Simulation summary

amorphous HfO2 with 6.7 F atoms/nm², surface Hf atom (bonded to 4 O and 2 F, and to Cl of the adsorbate; 3.3 Å below the adsorbate-free surface's top heavy atom) beside reacted SiCl4 (split into Cl3Si (on O) and Cl (on Hf)), coverage 0.84 per nm²; r²SCAN+rVV10 (remark: one small patch, and a learned potential made the glass; the surface is metastable, as it has a lower form; other products may be lower); shortest bond length Hf-O: 2.01 Å; longest bond length Hf-O: 2.22 Å; shortest bond length Hf-F: 2.09 Å; longest bond length Hf-F: 2.13 Å; bond length Hf-Cl (to the adsorbate): 2.65 Å